crystal; symmetry; case; theory; remark; result
monoclinic O2Zr; -; substitutional Ru impurity at the Zr site, charge +1, spin 3/2, about C1 symmetry, nucleus: Ru with 6 O at 1.87 to 2.06 Å, part of the defect and with the most spin; DFT-HSE06; "transition-metal guests' couplings missed their lab check; the orbital term is left out, and may be large"; "¹⁰¹Ru HFC tensor eigenvalue with the smallest absolute value 64.5 MHz; principal ¹⁰¹Ru hyperfine coupling constant (intermediate in magnitude) 69.6 MHz; principal ¹⁰¹Ru hyperfine coupling constant (largest in magnitude) 71.9 MHz; A_iso,cp(¹⁰¹Ru) 21.0 MHz"
gaseous Sc(OiPr)2; -; name: diisopropoxoscandium; ωB97M-V//ωB97X-D3(BJ); not checked against measurements; ionization energy (adiabatic) 5.52 eV
CdTe (F-43m) with As on 6.25% of the Te sites (9.0×10²⁰ cm⁻³); -; periodic array of neutral dopants, at the undoped r2SCAN+rVV10 lattice, no spin-orbit coupling; HSE06 on r²SCAN geometries; not checked against measurements; root-mean-square matrix element for hole scattering by dopants, multiplied by the cell volume, at wavevector transfer 0.68 Å⁻¹ and 0.19 eV from the band edge 98 eV Å³
3C-CSi; F-43m; substitutional Fe impurity at the Si site, 3C polytype, +1 charge state, spin 1/2, roughly D2d symmetry; DFT-HSE06; "the ground state is unsure; may be spin-contaminated"; "spin population summed over all C atoms -0.79 electrons; spin population summed over all Fe atoms 1.74 electrons; spin population summed over all Si atoms 0.05 electrons"
a-In-Zn-O (cation ratio In:Zn = 1:5); -; Zn atom (bonded to 4 O at 1.91 to 2.03 Å) (the 3rd highest in coupling of 3 such), quenched, defect-free, sample ID 4; LAK on r²SCAN geometries; "such values missed their lab check; a learned potential made the glass"; nuclear quadrupole coupling constant C_Q of ⁶⁷Zn -19.3 MHz
bare WC(0001), ending in W; -; ordered monolayer of the carboxylic acid C7H6O2 (R-COOH → RCOO* + ½ H2, R = phenyl), 3.42 molecules per nm², 1 per cell; BEEF-vdW on rev-vdW-DF2 geometries; not checked against measurements; "energy of reaction per attached molecule starting from the unfunctionalised substrate and the gas (negative if downhill) -1.80 eV; work function Φ of the uncoated substrate 5.09 eV"
Si-I; -; Se–Pt complex (Se_Si–Pt_Si), charge +1, spin 1/2, about C1 symmetry, nucleus: Si with 4 Si at 2.35 to 2.36 Å, 5.93 Å from the atom with the most spin; r²SCAN on HSE06 geometries; "sensitive to the k-mesh; the isotropic part lacks core polarization"; "²⁹Si isotropic hyperfine coupling constant -32.9 MHz; A_dip(²⁹Si) (A∥ = A_iso + 2A_dip) -4.72 MHz"
amorphous indium gallium zinc oxide with an atomic ratio of In:Ga:Zn = 2:1:1; -; "O atom (bonded to 2 In and 2 Ga; 3.92 Å from the defect) at an O vacancy with one H 3.4 Å away (charge -1; as H on metal; the missing O was bonded to 3 In and 1 Zn; the metals nearest to the vacant site are Ga at 1.6 Å, In at 1.7 Å, In at 2.4 Å, Zn at 3.0 Å and In at 3.6 Å)"; LAK on r²SCAN geometries; "such values missed their lab check; a learned potential made the glass; metals trap two of the electrons, and in HSE06 such forms are almost never as stable as charge +1"; C_Q(¹⁷O) -2.57 MHz